DFT results

Calculations on Zn₂GaO₂N (space group Cmc2₁) with an optimally tuned hybrid with spin-orbit coupling yield a calculated bandgap energy of 3.06 eV.